DFT results

We ran r2SCAN on Y2Al2Ge (Cmcm) and found that its bulk modulus is 80 GPa.
We ran r²SCAN+U on BeCr2O4 (Pnma) and found that its bulk modulus is 222 GPa.